formula; symmetry; case; theory; remark; change in the rigid work of separation per Nb atom (from the pure crystal's) [eV]; peak traction (in rigid separation, estimated at r2SCAN's peak opening) [GPa]; relative change in the peak traction (from the pure crystal's, estimated at r2SCAN's peak opening) [%]
CoSi2; Fm-3m, #225; (111) cleavage through a layer of substitutional Nb on Co sites, C1 fluorite type, Nb density 2.05 nm⁻² (1/4 planar primitive cells), cell kept neutral, split between atomic planes 1.53 Å apart, Si as the outermost layer on each side; RPBE on rescaled r2SCAN geometries; not checked against measurements; -0.34; 24.4; -3.1